| Crystal | Space group | Method | Bulk modulus [GPa] |
|---|---|---|---|
| TiLaO₂Se | P4/mmm | MACE-MPA-0 (machine-learned potential) | 136 |